Simulation summary

Within PBEsol, B2FeNi (Imma, No. 74) is found to have a density of 7.290 g cm⁻³ and a mean nearest-neighbor separation of 1.934 Å.